As2Se3, isolated sheet by GGA-PBE => lattice constant a 3.775 Å, lattice constant b 9.707 Å, mean distance to the nearest neighbour 2.520 Å, height between the outermost atoms 5.784 Å
trigonal Pt2Al3 in P-3m1, under 16 GPa by SCAN => density of states within about 0.2 eV of the Fermi level 0.157 states/eV per atom
Li2PbGeSe4 in I-4 by GGA-PBEsol => formation energy -0.6 eV per atom
tetragonal ordered Sn0.5Ge0.5C7 in P-4m2, -1% (001) biaxial strain by GFN1-xTB (tight binding) => energy relative to the unstrained cell 3.073 meV/atom, mean in-plane stress, positive in tension -6.797 GPa
monoclinic Y3InN4 in C2/m, C2/m configuration, 46% heteroatomic pairs by MACE-MPA-0+D3(BJ) (machine-learned potential) => energy relative to the C2/m order with 42% unlike pairs 5.104 meV/atom
orthorhombic Pb2TiSnO6 in Pmm2 by GGA-PBEsol => lattice constant a 3.998 Å, lattice constant b 7.935 Å, lattice constant c 4.146 Å, density 8.548 g/cm³, mean distance to the nearest neighbour 2.048 Å, shortest distance from Ti to its first shell of neighbours 1.775 Å
Ru2N in R-3m, +3.6% shear strain between [0001] and [1-100] by r2SCAN meta-GGA => calculated band gap 0.0 eV
monoclinic ordered In0.5Ga1.5O3 in Cm, -0.8% (100) biaxial strain by GGA-PBEsol => lattice constant a 11.44 Å, lattice constant b 3.150 Å, lattice constant c 6.696 Å, density 6.071 g/cm³, mean distance to the nearest neighbour 1.884 Å, shortest distance from Ga to its first shell of neighbours 1.789 Å
trigonal CdHgZn2S4 in P3m1, (0001) in-plane biaxial strain of -3%, no out-of-plane cell relaxation by r2SCAN meta-GGA => hole mass (harmonic mean over directions) 0.387 m_e
SnGeSe4 in P-3m1, +4.5% shear strain between [0001] and [1-100] by r2SCAN+rVV10 => density of states within about 0.4 eV of the Fermi level 0.203 states/eV per atom
rhombohedral Y2Pd2SiTe in R3m by PET-OMat-S (machine-learned potential) => bulk modulus 79 GPa
half-Heusler ScNiBi, -2.4% (001) biaxial strain by GGA-PBE => lowest optical phonon at the zone centre (negative if imaginary) 170.9 cm⁻¹